DFT results

[DFT-HSE06] Rb2ScInI2Br4 (P-1) (remark: doubtful: it includes the strain energy of another functional's geometry): mixing enthalpy with respect to R-3 Rb2ScInI6 and R-3 Rb2ScInBr6 = -5.749 meV/atom